Calculated properties

PBE0-D3(BJ)/SMD//B3LYP-D4 gives the GeH<sub>2</sub>(OH)-GeH<sub>3</sub> germanium cluster model with its Ge-Ge bond oxidized by H<sub>2</sub>O<sub>2</sub> and HF in aqueous solution (microsolvated by 3 additional waters, 1 M etchant with its components preassociated, oxidation via a stepwise route) (remark: this method missed its lab check; no saddle was found, so a constrained structure stands in for it) a Gibbs free energy of the first transition state (Ge-O bond formation and H transfer) relative to the separated reactants at 25 °C of 58.9 kJ/mol.
DLPNO-CCSD(T)/CBS//B3LYP-D4 plus ωB97M-V/SMD solvation gives Si-N bond breaking by H2O in the water-solvated SiF<sub>3</sub>-NHBH<sub>2</sub> cluster model of SiBN (associative route in pure H₂O, 3 explicit waters in addition to the reactants) (remark: this method missed its lab check; no saddle was found, so a constrained structure stands in for it; in ωB97M-V/SMD it lies below a neighboring minimum, so is no barrier from that side) a Gibbs free energy of the first transition state (Si-O bond formation) relative to the separated reactants at 25 °C of 24.5 kJ/mol.
LC-ωPBE-D3(BJ)/SMD//B3LYP-D4 predicts that acid-promoted hydrolysis of the Ge–N linkage in GeF<sub>3</sub>-NHGe(OH)<sub>3</sub>, a molecular model of surface-oxidised germanium nitride, by H<sub>3</sub>O⁺ in the aqueous phase (with 3 extra explicit water molecules and 1 M etchant, via an associative route) (remark: this method missed its lab check; in ωB97M-V/SMD it lies below a neighboring minimum, so is no barrier from that side; probably too high, as the hydronium must stay beside the bond) has a Gibbs free energy of the first transition state (Ge-O bond formation) relative to the separated reactants at 25 °C of 34.5 kJ/mol and a free energy of the third activated complex (H transfer) relative to the sum of the individual reactant free energies at 25 °C of 2.7 kJ/mol.
r2SCAN-D4/SMD//B3LYP-D4 predicts that the aqueous cleavage of the Ge-O bond of Ge(GeH3)3-OGeH3 (a cluster model of germanium's native oxide) by HF (3 further explicit waters, etchant at 1 mol/L, associative path) (remark: this method missed its lab check; no saddle was found, so a constrained structure stands in for it) has a Gibbs free energy of the first transition state (Ge-F bond formation) relative to the separated reactants at 25 °C of 76.9 kJ/mol and a G(TS2) − G(separated reactants) for the Ge–O bond-breaking step at 25 °C of 25.2 kJ/mol.
r2SCAN-D4/SMD//B3LYP-D4 gives the aqueous cleavage of the Si-O bond of Si(OSiH3)2(CH3)-OSiH3 (a cluster model of a low-k organosilicate) by water (helped by acetic acid) (3 further explicit waters, etchant at 1 mol/L, associative path) (remark: this method missed its lab check; in ωB97M-V/SMD it lies below a neighboring minimum, so is no barrier from that side) a Gibbs free energy of the first transition state (Si-O bond formation) relative to the separated reactants at 25 °C of 77.2 kJ/mol.
ωB97M-V/C-PCM//B3LYP-D4 gives aqueous-phase Ge–O bond breaking by the HF<sub>2</sub>⁻ anion in germanium silicate modeled by the GeF<sub>3</sub>-OSi(OH)<sub>3</sub> cluster (with 3 extra explicit water molecules and 1 M etchant, via an associative route) (remark: this method missed its lab check; no saddle was found, so a constrained structure stands in for it) a Gibbs free energy of the first transition state (Ge-F bond formation and H transfer) relative to the separated reactants at 25 °C of 7.0 kJ/mol.
PBE0-D3(BJ)/SMD//B3LYP-D4 predicts that the aqueous cleavage of the Si-Si bond of SiF3-Si(SiH3)2GeH3 (a cluster model of SiGe) by F⁻ (3 further explicit waters, etchant at 1 mol/L, associative path) (remark: this method missed its lab check; no saddle was found, so a constrained structure stands in for it) has a Gibbs free energy of the first transition state (Si-F bond formation) relative to the separated reactants at 25 °C of 35.5 kJ/mol.
PBE0-D3(BJ)/SMD//B3LYP-D4 predicts that the aqueous cleavage of the Si-Si bond of Si(OH)-Si across the dimer of a nine-atom cage cut from Si(100) and capped with H (a cluster model of silicon) by F⁻ (3 further explicit waters, etchant at 1 mol/L, associative path) (remark: this method missed its lab check) has a Gibbs free energy of the first transition state (Si-F bond formation) relative to the separated reactants at 25 °C of 46.2 kJ/mol.
PBE0-D3(BJ)/SMD//B3LYP-D4 predicts that the aqueous cleavage of the Si-Cl bond of Si(SiH3)3-Cl (a cluster model of silicon after a halogen's etch) by HO2⁻ (keeping its O-O bond) (with 3 extra explicit water molecules and 1 M etchant, via an associative route) (remark: this method missed its lab check; no saddle was found, so a constrained structure stands in for it) has a Gibbs free energy of the first transition state (Si-O bond formation) relative to the separated reactants at 25 °C of 24.1 kJ/mol.
ωB97M-V/C-PCM//B3LYP-D4 predicts that aqueous Ti–N bond cleavage by H<sub>2</sub>O<sub>2</sub> (O–O bond intact) in the Ti(OH)<sub>3</sub>-NH<sub>2</sub> cluster model of an oxidized titanium nitride surface (3 additional explicit waters, etchant concentration 1 mol/L, via initial coordination of the entering group to the metal) (remark: this method missed its lab check; no saddle was found, so a constrained structure stands in for it; includes the metal's uptake of water; the metal may hold too few waters) has a Gibbs free energy of the first transition state (Ti-O bond formation) relative to the separated reactants at 25 °C of -5.4 kJ/mol.
ωB97M-V/C-PCM//B3LYP-D4 gives the aqueous cleavage of the Si-Si bond of Si(SiH3)F2-SiH3 (a cluster model of silicon) by OH⁻ (2 further explicit waters, etchant at 1 mol/L, associative path) (remark: this method missed its lab check; no saddle was found, so a constrained structure stands in for it; in ωB97M-V/SMD it lies below a neighboring minimum, so is no barrier from that side) a Gibbs free energy of the first transition state (Si-O bond formation) relative to the separated reactants at 25 °C of 38.6 kJ/mol.
PBE0-D3(BJ)/SMD//B3LYP-D4 gives the aqueous cleavage of the Si-O bond of Si-OH at a bridgehead of the cage Si(OSiH2O)3SiH (a cluster model of SiO2) by acid hydrolysis with H3O⁺ (3 further explicit waters, etchant at 1 mol/L, associative path) (remark: this method missed its lab check; in ωB97M-V/SMD it lies below a neighboring minimum, so is no barrier from that side; probably too high, as the hydronium must stay beside the bond) a Gibbs free energy of the first transition state (Si-O bond formation and H transfer) relative to the separated reactants at 25 °C of 79.8 kJ/mol and a Gibbs free energy ΔG at 25 °C of the second transition state, in which the Si–O bond breaks and H is transferred, referenced to infinitely separated reactants of 81.8 kJ/mol.